{"formula": "orthorhombic BaNCOI", "sg": "#62", "case": "(0 0 1) facet, 17.7 Å slab", "xc": "WC", "electron affinity [eV]": 1.7}
{"formula": "rhombohedral CsAcS2", "sg": "#166", "case": "(11-20) facet, 4.4 Å slab", "xc": "r²SCAN+rVV10", "electron affinity [eV]": 1.5}
{"formula": "tetragonal ordered Ge0.5Si0.5O2", "sg": "#113", "case": "(0 0 1) facet, 5.6 Å slab", "xc": "r2SCAN meta-GGA", "electron affinity [eV]": 4.7}
{"formula": "monoclinic Sr2GeNAs", "sg": "#11", "case": "(0 1 0) facet, 3.9 Å slab", "xc": "r2SCAN meta-GGA", "electron affinity [eV]": 2.8}
{"formula": "orthorhombic K3NbO2S2", "sg": "#42", "case": "(1 1 0) facet, 10.3 Å slab", "xc": "HISS", "electron affinity [eV]": 2.3}
{"formula": "monoclinic HfPtS4", "sg": "#12", "case": "2D slab, 2 monolayers", "xc": "MS-B86bl", "electron affinity [eV]": 4.7}
{"formula": "hexagonal magnesium nitride", "sg": "#194", "case": "(10-10) facet, 12.0 Å slab", "xc": "HSE06 hybrid DFT", "electron affinity [eV]": 2.6}
{"formula": "cubic LaAuSn", "sg": "#216", "case": "(1 1 0) facet, 4.9 Å slab", "xc": "r²SCAN+D3(BJ)", "electron affinity [eV]": 2.9}
{"formula": "GaAs", "sg": "P42/mnm", "case": "(100) surface, 10.4 Å film", "experimental value": "GaAs (F-43m): electron affinity = 4 eV (single crystal, (100) face, photoemission yield spectroscopy)", "xc": "SCAN+rVV10", "electron affinity [eV]": 4.1}
{"formula": "monazite-type strontium selenate", "case": "(0 0 1) facet, 10.4 Å slab", "xc": "r2SCAN meta-GGA", "electron affinity [eV]": 3.2}
{"formula": "tetragonal ordered Hg0.75Zn0.25Se", "sg": "#121", "case": "(1 0 0) facet, 15.0 Å slab", "xc": "DFT (PBEsol)", "electron affinity [eV]": 5.5}
{"formula": "orthorhombic Y2HfO5", "sg": "#63", "case": "(0 0 1) facet, 16.1 Å slab", "xc": "r2SCAN meta-GGA", "electron affinity [eV]": 0.9}
{"formula": "GaAl2N3", "case": "film with its surfaces parallel to the (010) planes, ~14 Å thick ({110} of the parent cubic lattice), outermost Al replaced by In", "xc": "r2SCAN meta-GGA", "electron affinity [eV]": 3.6}
{"formula": "KNa4I5", "sg": "Immm", "case": "(100) surface, 4.6 Å film", "xc": "HSE06 hybrid DFT", "electron affinity [eV]": 2.0}
{"formula": "rhombohedral Ba2AuO2Br", "sg": "#166", "case": "(11-20) facet, 4.3 Å slab", "xc": "r2SCAN meta-GGA", "electron affinity [eV]": 0.9}
{"formula": "hexagonal SrHOBr", "sg": "#186", "case": "(11-20) facet, 6.2 Å slab", "xc": "r²SCAN+D3(BJ)", "electron affinity [eV]": 1.4}
{"formula": "orthorhombic BaCaSi", "sg": "#62", "case": "(0 1 0) facet, 12.5 Å slab", "xc": "DFT (PBEsol)", "electron affinity [eV]": 2.6}
{"formula": "monoclinic TiSn2Pt2Se10", "sg": "#12", "case": "2D slab, 2 monolayers", "xc": "r²SCAN+D3(BJ)", "electron affinity [eV]": 5.4}
{"formula": "triclinic zinc metatitanate", "sg": "#2", "case": "(0 0 1) facet, 10.0 Å slab", "xc": "r2SCAN meta-GGA", "electron affinity [eV]": 4.2}
{"formula": "NbS2Br2", "case": "Te incorporated on the Br sublattice in a sheet, on 1 of 12 sublattice sites", "xc": "WC", "electron affinity [eV]": 5.1}
{"formula": "MgCuP", "sg": "P63mc", "case": "(11-20) surface, 7.9 Å film", "xc": "HSE06 hybrid DFT", "electron affinity [eV]": 2.9}
{"formula": "CaTi2WO8", "sg": "C2/m", "case": "(100) surface, 7.0 Å film", "xc": "HSE06 hybrid DFT", "electron affinity [eV]": 3.9}
{"formula": "monoclinic InGaAlP3", "sg": "#9", "case": "(0 1 0) facet, 11.9 Å slab", "xc": "HSE06 hybrid DFT", "electron affinity [eV]": 3.8}
{"formula": "Cu2MoBr6", "sg": "R-3", "case": "sheet, 2 layers", "xc": "HSE06+D3(BJ)", "remark": "doubtful", "electron affinity [eV]": 6.3}